According to r2SCAN+D3(BJ), Sb2Ga2Se3Te3 (P2/m) (+5.4% shear strain between [010] and [100]) has a calculated band gap of 0.00 eV.